tungsten mononitride (WN) (P-6m2), in the TaN lattice / LAK / density of states within about 0.2 eV of the Fermi level: 0.547 states/eV per atom / mean Fermi velocity: 6.585 10⁵ m/s
Bi₂RuFeO₆ (R3) / DFT-PBEsol / density of states within about 0.2 eV of the Fermi level: 0.657 states/eV per atom / spin polarisation near the Fermi level: 40.80 % / largest spin moment on one atom: 3.470 μB
AlBNSb (P3m1) / optB88-vdW / density of states within about 0.2 eV of the Fermi level: 0.253 states/eV per atom
Ge5C (I-4m2) / DFT-PBEsol / density of states within about 0.2 eV of the Fermi level: 0.116 states/eV per atom